Computed values

[r2SCAN ΔSCF on r2SCAN+rVV10 geometries] bare Mo(110) surface, surface Mo atom (bonded to 10 Mo, and to Ru of the adsorbate; 0.1 Å above the adsorbate-free surface's top heavy atom) beside intact adsorbed (2,4-dimethylpentadienyl)(ethylcyclopentadienyl)ruthenium, θ = 0.89 nm⁻² (remark: its lab check passed, but had no case like this; partly dissociated, with a bond stretched by over 18%): core-level Mo 3d5/2 binding energy (from the Fermi level, calibrated to one measured line) = 227.73 eV, core-level Mo 3d5/2 binding-energy shift (relative to the substrate's own line) = -0.16 eV, initial-state part of the Mo 3d5/2 shift (relative to the substrate's own line) = -0.04 eV, final-state (screening) part of the Mo 3d5/2 shift (relative to the substrate's own line) = -0.12 eV